{"compound": "Ta2N", "space_group": "P-31m", "system": "dissolved Li, rich limits set by the pure elements or spontaneous vacancies, ignoring other compounds", "method": "optB86b-vdW on r2SCAN geometries", "remark": "the same calculation in r2SCAN missed its lab check", "equilibrium E_a for Ta-vacancy-assisted diffusion from the ground-state site, Ta-rich [eV]": 5.87, "equilibrium activation energy for diffusion by the Ta vacancy mechanism, relative to its most stable site (N-rich limit) [eV]": 4.32}
{"compound": "TaN", "space_group": "No. 187", "system": "Ru solute, chemical potentials bounded by the elemental phases or spontaneous vacancy formation, competing compounds not considered", "method": "RPBE on r2SCAN geometries", "remark": "the same calculation in r2SCAN missed its lab check", "equilibrium E_a for Ta-vacancy-assisted diffusion from the ground-state site, Ta-rich [eV]": 5.32, "equilibrium activation energy for diffusion by the Ta vacancy mechanism, relative to its most stable site (N-rich limit) [eV]": 3.43}
{"compound": "TaSi2", "space_group": "No. 180", "system": "Au solute, chemical potentials bounded by the elemental phases or spontaneous vacancy formation, competing compounds not considered", "method": "r2SCAN meta-GGA", "remark": "this method missed its lab check; this route is in doubt", "equilibrium E_a for Ta-vacancy-assisted diffusion from the ground-state site, Ta-rich [eV]": 11.80, "equilibrium activation energy for diffusion by the Ta vacancy mechanism, relative to its most stable site (Si-rich limit) [eV]": 8.35}
{"compound": "TaC", "space_group": "Fm-3m", "system": "dissolved Ni, rich limits set by the pure elements or spontaneous vacancies, ignoring other compounds", "method": "RPBE on r2SCAN geometries", "remark": "the same calculation in r2SCAN missed its lab check; this route is in doubt", "equilibrium E_a for Ta-vacancy-assisted diffusion from the ground-state site, Ta-rich [eV]": 6.82, "equilibrium activation energy for diffusion by the Ta vacancy mechanism, relative to its most stable site (C-rich limit) [eV]": 5.85}
{"compound": "Ta4N3", "space_group": "No. 139", "system": "Ru solute, chemically ordered phase, element-rich limits from the elemental references or spontaneous vacancies, no competing phases considered", "method": "r2SCAN meta-GGA", "remark": "this method missed its lab check", "equilibrium E_a for Ta-vacancy-assisted diffusion from the ground-state site, Ta-rich [eV]": 3.86, "equilibrium activation energy for diffusion by the Ta vacancy mechanism, relative to its most stable site (N-rich limit) [eV]": 3.58}
{"compound": "Ta2C", "space_group": "No. 164", "system": "Mo solute, chemical potentials bounded by the elemental phases or spontaneous vacancy formation, competing compounds not considered", "method": "RPBE on r2SCAN geometries", "remark": "the same calculation in r2SCAN missed its lab check", "equilibrium E_a for Ta-vacancy-assisted diffusion from the ground-state site, Ta-rich [eV]": 8.20, "equilibrium activation energy for diffusion by the Ta vacancy mechanism, relative to its most stable site (C-rich limit) [eV]": 7.21}